Simulation summary

PET-OMAD-S (machine-learned potential) predicts that TiNb4 (space group C2/m) has a cell volume per atom of 17.3 Å3/atom.
PET-OMat-S (machine-learned potential) gives TiNi3Ge2 (space group P63/mmc) a cell volume per atom of 12.9 Å3/atom.
LDA gives ReNi4 (space group I4/m) a cell volume per atom of 10.8 Å3/atom.
r²SCAN predicts that Zr2GeC MAX phase ((0001) biaxial strain, ε = +1.5%) has an ε_zz (z normal to the (0001) plane) of -1.079 %.
rSCAN predicts that wurtzite AlAs (space group P63mc) (-1% uniaxial strain along [0001]) has a calculated energy gap of 2.07 eV. Experimentally, unstrained AlAs (F-43m) has a band gap of 2.16 eV (298 K).
WC gives W2Cu5Pt7Ni2 (space group I-42m) (remark: doubtful: it includes the strain energy of another functional's geometry) an E_form of -0.06 eV/atom.
HISS gives Fe3Sn (space group P63/mmc) (+1% uniaxial strain along [1-100]) a calculated energy gap of 0.00 eV.
r²SCAN gives monoclinic aluminum niobate (applied [100]–[010] shear of +3%) a strain energy of 2.115 meV atom⁻¹ and a shear component of the stress tensor of 1.924 GPa.
r²SCAN predicts that HfAu4Ag (space group C2/m) (remark: doubtful: it relaxed to a cell whose proportions differ from the given one's by over 8%) has a cell volume per atom of 18.2 Å3/atom.
TPSS gives Mg2Rh3Pt (space group R-3m) (pressurized to 2.5 GPa) a calculated energy gap of 0.00 eV.
PET-OMat-S (machine-learned potential) predicts that MnNi5Al (space group P4/mmm) (remark: not the ground state) has a cell volume per atom of 12.2 Å3/atom.
PET-OMat-S (machine-learned potential) gives Ga2B2As3Sb (space group P3m1) an E_form of 0.17 eV/atom.